First-principles data

formula & symmetry & method & result \\
\hline
monoclinic MnO8Tc2 & #12 & r2SCAN+rVV10 & CB effective mass m_n* within the layers 1.3 m_e; electron DOS effective mass 1.7 m_e; effective density of states for electrons at room temperature 5.7e+19 cm^-3; ΔE to next CB (same spin) 0.10 eV; hole effective mass 12 m_e; effective mass of holes within the layers 8.1 m_e \\
rhombohedral Ba7EuIr2O12 & #155 & DFT-r2SCAN & formation energy -2.5 eV/atom \\